Calculations on CsNaCl2 in No. 129 with r²SCAN yield a formation enthalpy of -2.14 eV atom⁻¹.

Calculations on Nb4CN3 in No. 38 with HSE06 yield a formation enthalpy of -1.04 eV atom⁻¹.